Simulation summary

AlScGe2O7 (C2)
functional: DFT (LDA)
calculated band gap: 3.95 eV

Ta-W-Zn compound Ta₂WZn (No. 123)
functional: WC
calculated band gap: 0.00 eV